Simulation summary

We ran r2SCAN+rVV10 on the reaction HBr(g) → Br(surface) + 1/2 H2(g) on initially bare Si(111), with adatoms and rest atoms (2×2), after adsorbing 2.6 Br per nm² (1.53 nm² cell) (remark: this method missed its lab check on metals) and found that its mean reaction energy (from zero up to this coverage) is -1.93 eV.

When an In atom (bonded to 5 O; to 6 O without the defect; 2.47 Å from the defect) at an O vacancy holding one H (charge -1; as H on metal; the missing O was bonded to 1 In, 2 Ga and 1 Zn; nearest metals Zn at 1.9 Å, Ga at 1.9 Å, In at 2.5 Å, Ga at 2.9 Å and Ga at 3.1 Å) in amorphous InGaZnO4 is calculated with LAK on r2SCAN geometries (remark: such values missed their lab check, which had only other elements; a learned potential made the glass; it may ionize in a larger cell; metals trap two of the electrons, and in HSE06 such forms are almost never as stable as charge +1; includes a lasting rearrangement of the glass), the quadrupole coupling C_Q of ¹¹⁵In is 385 MHz.

When cleavage of H2O2* to 2 OH* on Rh(111) at 1.9 EtCp nm⁻² precoverage (slab area 1.57 × 10⁻¹⁴ cm² per cell) is calculated with rev-vdW-DF2 (remark: this method missed its lab check on clean surfaces' barriers; any barrier to entering the layer is left out; the top lies below the separated reactants or products), the energy of the transition state relative to the gas-phase reactant is -0.68 eV.

When the intermediate in the aqueous oxidation of the Si-Si bond of SiF3-Si(GeH3)3 (a cluster model of SiGe) by H2O2 (3 further explicit waters, etchant at 1 mol/L, multistep oxidation; at this point: adduct) is calculated with B3LYP-D4/C-PCM, the Si-Si distance (bond to the leaving group) is 2.360 Å, the Si-O distance (new bond) is 1.802 Å and the angle between the new bond and the bond to the leaving group is 86 degrees.

We ran RPBE at r2SCAN's lattice on a vacancy of Cu next to interstitial H in Cu2O [Pn-3m] (charge 0, C3v symmetry) (remark: may depend on the cell's size and k-points) and found that its bond length H-O (at the defect) is 1.093 Å and its distance H···O (to the nearest acceptor that the defect's H faces) is 1.348 Å.

When the reaction Hf-N + H2 → Hf-H + H-N of one molecule with one Hf-N bond in Hf2Si2O5N2 in the amorphous state (for one representative 2.41 Å Hf–N bond, attacked Hf coordinated by 5 O and 3 N, leaving N by 2 Si and 2 Hf, at 90°, 97° and 129° to the breaking bond) is calculated with r2SCAN+rVV10 (remark: a learned potential made the glass), the theoretical gap of the cell at Γ (before the molecule comes) is 3.65 eV and the theoretical gap of the cell at Γ (with the molecule beside it, before it reacts) is 3.60 eV.

When wurtzite-type Al0.67Sc0.33N doped with zinc on 4.17% of the cation sites and oxygen on 4.17% of the anion sites (zero stress, one Al30Sc16Zn2N46O2 SQS supercell, coherent switching path through the planar layered-hexagonal structure) is calculated with LDA, the spontaneous polarization (half the charge switched along c) is 102.5 μC/cm².

When an O atom (bonded to 2 Si at 1.58 to 1.69 Å with an angle of 145°; 2.2 Å from the defect's centre; 0.9 Å into the amorphous SiO2 from the interface at the C face (000-1) of 4H-SiC) at interstitial H (charge -1; 0.2 Å into the amorphous SiO2 from the interface at the C face (000-1) of 4H-SiC) in a stack of nitrided SiO2 on the polar faces of 4H-SiC is calculated with PBEsol ΔSCF on HSE06 geometries (remark: atoms' shifts narrowly missed their lab check; one small model of the interface; atoms move off their sites), the core-level O 1s binding-energy shift (relative to the same atom without the defect) is -1.48 eV, the initial-state part of the O 1s shift (relative to the same atom without the defect) is -1.68 eV and the final-state (screening) part of the O 1s shift (relative to the same atom without the defect) is 0.20 eV.

We ran r2SCAN+rVV10 on a shorted capacitor of wurtzite ZnO (0001) between Co(0001) electrodes (8 cation planes thick, hcp Co strained to fit the film, abrupt single-domain model, planes counted from the interface that the polarization points away from) (remark: not checked against measurements; an electrode reconstructed) and found that its density of states at the Fermi level in cation plane 1 is 0.029 per eV per cation, its density of states at the Fermi level in cation plane 2 is 0.013 per eV per cation, its density of states at the Fermi level in cation plane 3 is 0.0079 per eV per cation, its density of states at the Fermi level in cation plane 4 is 0.0041 per eV per cation, its density of states at the Fermi level in cation plane 5 is 0.0019 per eV per cation and its density of states at the Fermi level in cation plane 6 is 0.0012 per eV per cation.

We ran r2SCAN+rVV10 on an N atom (bonded to 2 C and Si, and to Ir of the surface) of intact adsorbed SiH3(NMe2) on 0.25 ML O(fcc)/Ir(111)-(2×2) (adsorbed at a surface density of 0.98 × 10¹⁴ per cm²) (remark: at best metastable, as a reacted form is lower) and found that its bond length N-C is 1.49 Å, its bond length N-Si is 1.82 Å, its bond length N-Ir (to the surface) is 2.28 Å and its height above the adsorbate-free surface's top heavy atom is 1.2 Å.

We ran HSE06-D3(BJ)//r2SCAN+rVV10 with a ωB97M-V cluster correction on the reaction O-H* + WF6 → O-WF5* + HF (first ligand exchange) on dried amorphous SiO2, with strained, exposed Si and 1.4 free OH per nm² (simulation box cross-sectional area: 1.45 nm2) (remark: not checked against measurements; one patch of a glass that a learned potential made) and found that its reaction energy (from the separated reactants to the separated products) is -0.36 eV, its reaction energy (from the separated reactants to the adsorbed products, before desorption) is -0.79 eV and its desorption energy of the gaseous product is 0.43 eV.

We ran PBEsol on HSE06 geometries on the La(Hf)–Nb(Hf) pair in baddeleyite-type HfO2 (charge +2, spin 1, about C1 symmetry, nucleus: Hf with 7 O at 2.00 to 2.42 Å, 7.44 Å from the atom with the most spin) and found that its net spin on the atom (in its Voronoi cell) is -0.009 electrons.

When the Mg(Al)–N(O) pair in α-Al2O3 (charge +1, spin 1/2, about C1 symmetry, nucleus: Al with 5 O at 1.85 to 1.97 Å and 1 N at 1.93 Å, 1.93 Å from the atom with the most spin) is calculated with r2SCAN on HSE06 geometries, the quadrupole coupling eQVzz/h of ²⁷Al is -5.20 MHz and the net spin on the atom (in its Voronoi cell) is -0.005 electrons.

We ran HSE06 on the As(Ga)–H(i) pair in cubic GaAs (charge 0, spin 1/2, about C3v symmetry, nucleus: Ga with 4 As at 2.45 Å, 6.08 Å from the atom with the most spin, mean of 3 alike) (remark: this charge is never the stable one; rough, as it's sensitive to the k-mesh; the isotropic part lacks core polarization) and found that its principal ⁶⁹Ga hyperfine value (smallest in size) is 9.67 MHz, its principal ⁶⁹Ga hyperfine value (middle in size) is 9.80 MHz and its principal ⁶⁹Ga hyperfine value (largest in size) is 13.6 MHz.

We ran r2SCAN molecular dynamics on a knocked-on oxygen atom in Si2N2O (sinoite-type, c < b < a setting, 2-coordinated by Si, 200-atom cell, T = 0 K, PKA direction ~3° from [001], 79° from the closest bond direction, passing 0.2 Å from the O atom 4.8 Å ahead) and found that its farthest excursion of the struck atom (after a recoil of 11.9 eV) is 1.93 Å, its farthest excursion of the struck atom (after a recoil of 14.3 eV) is 2.26 Å and its farthest excursion of the struck atom (after a recoil of 15.7 eV) is 2.76 Å.

We ran r2SCAN-D4/SMD//B3LYP-D4 on the aqueous cleavage of the Si-N bond of Si(NH2)(OH)2-N(SiH3)2 (a cluster model of silicon nitride) by water (helped by NH3) (3 further explicit waters, etchant at 1 mol/L, associative path) (remark: this method missed its lab check; ωB97M-V's Si-N barriers are far below those from measured etch rates) and found that its Gibbs energy barrier at 25 °C (largest rise from the reactants or any minimum reached first) is 46.9 kJ/mol and its log10 of the Eyring rate per bond in s⁻¹ (25 °C, 1 mol/L of etchant) is 4.6.

When the F(O)–Y(Zr) pair in monoclinic ZrO2 (charge -1, spin 1/2, on the O site with 3 Zr at a mean 2.09 Å, about C1 symmetry, nucleus: Zr with 7 O at 2.06 to 2.25 Å, 3.4 Å from the atom with the most spin) is calculated with r2SCAN on HSE06 geometries (remark: not checked against measurements), the quadrupole coupling eQVzz/h of ⁹¹Zr is -26.6 MHz.

We ran harmonic transition-state theory on rev-vdW-DF2 on the reaction SiH4* + F* → SiH3* + HF* on Si-terminated MnP-type RhSi(011) (axes b < a < c) precovered with 10.1 F per nm² (slab area 1.58 × 10⁻¹⁴ cm² per cell) (remark: this method missed its lab check on clean surfaces' barriers; the surface itself rearranges; the layer rearranges into a lower form than its reference; an adsorbed state may be short-lived; it may split as it lands; the layer has a lower arrangement that the search missed; the barrier may be too high, as the path starts above the reactants' lowest state; may include a further rebuilding of the surface) and found that its log10 of the forward rate constant in s⁻¹ (200 °C, per site at unit coverages) is -11.0, its log10 of the forward rate constant in s⁻¹ (300 °C, per site at unit coverages) is -6.8 and its log10 of the forward rate constant in s⁻¹ (400 °C, per site at unit coverages) is -3.9.

When an O vacancy near the interface of amorphous ZrO2 on amorphous SiO2 (5.7 Å into the amorphous ZrO2 from interface 2, at a site bonded to 3 Zr) is calculated with TASK (remark: one site in one model; a lower structure may be missing; the same calculation in HSE06 missed its lab check), the effective correlation energy U (charge +1) is 0.07 eV.

We ran r2SCAN on Co substituting for Si at the (113) twin boundary in C54 TiSi2 (substituting for Si 0.9 Å from the boundary plane, one solute atom per 0.72 nm², with a the shortest axis and c the longest) (remark: not checked against measurements) and found that its segregation energy from a substitutional site in bulk TiSi2 (negative if bound) is -2.51 eV.

When the N(O)–Sb(Sn) pair in cassiterite (SnO2) (charge +1, spin 1/2, about Cs symmetry, nucleus: O with 1 Sb at 2.01 Å and 2 Sn at 2.09 to 2.13 Å, 2.62 Å from the atom with the most spin) is calculated with HSE06, the principal ¹⁷O hyperfine value (smallest in size) is 2.55 MHz, the principal ¹⁷O hyperfine value (middle in size) is 6.28 MHz, the principal ¹⁷O hyperfine value (largest in size) is 7.17 MHz and the core-polarization part of the isotropic ¹⁷O hyperfine coupling is 0.02 MHz.

When a Ca(Al) center in tetragonal Al2SbAs [P-4m2, no. 115] (ordered alloy) is calculated with r2SCAN+rVV10 with HSE06 band edges (remark: a further charge may be stable; this method missed its lab check), the highest stable charge is 0.00 e and the lowest stable charge is -1 e.

When a normal As–As bond plus one extra O atom near the interface of Al2O3 with As-terminated In0.5Ga0.5As(001) (1.2 Å below the upper Al2O3/As-terminated In0.5Ga0.5As(001) interface (interface 1), in the In0.5Ga0.5As) is calculated with HISS (remark: one site in one model; includes a wider rearrangement of the stack; not checked against measurements), the binding energy (positive if bound) relative to a free O atom (charge 0 before and after) is 5.01 eV.

We ran r2SCAN+rVV10 on the etch step (*Ge)GeCl3 + HCl(g) → *GeH + GeCl4(g) (HCl breaking the last Ge-Ge back bond) on Ge(111) surface with each topmost Ge atom bonded to one H atom (simulation box with 1.25 nm² in-plane area) and found that its length of the new Ge-H bond in the product is 1.54 Å.

When a single Ru adatom at an A step (with a square microfacet), with Co in every third site of its edge, of Ru(0001) is calculated with transition-state theory on PBEsol (remark: the same calculation in r2SCAN+rVV10 missed its lab check on barriers; functionals disagree on its spin; the added element's arrangement is assumed), the rate per path of descending the step by a hop (25 °C) is 3e-05 s⁻¹, the rate per path of descending the step by a hop (100 °C) is 0.078 s⁻¹, the rate per path of descending the step by a hop (250 °C) is 620 s⁻¹ and the rate per path of descending the step by a hop (400 °C) is 90000 s⁻¹.

When an O atom (bonded to 3 In and 1 Zn; 3.82 Å from the defect) at an O vacancy (charge 0; the missing O was bonded to 1 In and 2 Ga; nearest metals Ga at 1.1 Å, Ga at 1.7 Å, In at 2.6 Å, In at 3.0 Å and Zn at 3.3 Å) in amorphous In-Ga-Zn oxide (In:Ga:Zn = 2:1:1) is calculated with r2SCAN (remark: not checked against measurements; a learned potential made the glass; with the core hole its sign may differ), the initial-state O 1s binding-energy shift (relative to its element's mean in the defect-free film) is 0.00 eV and the initial-state O 1s binding-energy shift (relative to the same atom without the defect) is 0.01 eV.

When HCOOH* dissociation to HCOO* + H* on CO/Mo(321) with 9.0 CO species/nm² (slab area 1.11 × 10⁻¹⁴ cm² per cell) is calculated with RPBE//rev-vdW-DF2 (remark: the layer has a lower arrangement that the search missed; the search may have missed a lower arrangement of the layer), the energy of the transition state less that on the clean surface, both relative to the gas is 1.02 eV.

We ran PBEsol on r2SCAN geometries on tungsten on a hafnium site at an I2-type (0001) stacking fault in hexagonal Hf [P63/mmc, no. 194] (remark: not checked against measurements; a lower structure may be missing) and found that its segregation energy (on the site nearest the fault plane, negative if bound) is -0.236 eV.

When the P(N)–V(N) pair in wurtzite GaN (charge +1, C1 symmetry, local vibrational mode: the 2nd highest of 3, in a phonon gap) is calculated with RPBE at r2SCAN's lattice (remark: its lab check passed, but had no case like this), the harmonic wavenumber is 470 cm-1.

We ran PBE0-D3(BJ) on r2SCAN+rVV10 geometries on the reaction Si-H + CH3OH → Si-OCH3 + H2 of one molecule with one Si-H bond in amorphous hydrogenated silicon with 10 at.% hydrogen content (simulated as H12Si108) (at a 1.5 Å bond chosen as representative, where the Si under attack has one H neighbor at 1.50 Å and three Si at 2.33, 2.35 and 2.48 Å, and the leaving H is bound to 1 Si) (remark: the same calculation in r2SCAN+rVV10 missed its lab check on reaction energies; a learned potential made the glass; some cells of the glass have a lower form) and found that its reaction energy (from the free gas and the empty glass, with the by-product removed to the gas, negative if favourable) is -0.05 eV.

When O-substituted cubic BN (F-43m) ([O] = 2.7×10²¹ cm⁻³, 3.12% of N sites) (neutral dopants on a regular lattice, r2SCAN cell of the dopant-free crystal, SOC off) is calculated with LAK on r2SCAN geometries (remark: not checked against measurements), the number of free electrons per dopant is 1.

We ran r2SCAN + harmonic transition-state theory on a Si DB backed by three Si atoms near the Si(001)/HfSiO4 interface (0.6 Å into the Si from interface 1, the upper (001) face of Si against HfSiO4, total charge 0, reaction: Si-H + H2O → Si-OH + H2) (remark: one path at one site in one model; only H's modes are counted; no tunnelling; not checked against measurements) and found that its kinetic isotope effect on the forward rate, hydrogen over deuterium (at 125 °C) is 3.2, its kinetic isotope effect on the forward rate, hydrogen over deuterium (at 400 °C) is 2.0, its kinetic isotope effect on the reverse rate, hydrogen over deuterium (at 125 °C) is 1.5 and its kinetic isotope effect on the reverse rate, hydrogen over deuterium (at 400 °C) is 1.6.